Simulation summary

Formula	Space group	Method	Average atomic basin volume of bismuth from Bader analysis [Å3]	Average atomic basin volume of gallium from Bader analysis [Å3]	Average atomic basin volume of aluminum from Bader analysis [Å3]	Average atomic basin volume of sulfur from Bader analysis [Å3]
monoclinic Al2GaBiS6	C2/c	r2SCAN+rVV10	23.5	12.9	5.3	32.6